Simulation summary

We ran the RPA on a second structure type (on r2SCAN's orbitals) on chalcopyrite SnZnAs2 and found that its RPA total energy of the α-NaFeO2-type polymorph relative to this structure is 251 meV/atom and its abs(E_RPA − E_RPA(α-NaFeO2-type)) is 251 meV/atom. When tetragonal Zn2PBr (I-42d, #122) is calculated with the RPA on a second structure type (on r2SCAN's orbitals), the RPA total energy of the α-NaFeO2-type polymorph relative to this structure is 233 meV/atom and the abs(E_RPA − E_RPA(α-NaFeO2-type)) is 233 meV/atom. We ran the RPA on a second structure type (on r2SCAN's orbitals) on In2GeTe (I-42d) and found that its RPA total energy of the α-NaFeO2-type polymorph relative to this structure is 137 meV/atom and its abs(E_RPA − E_RPA(α-NaFeO2-type)) is 137 meV/atom.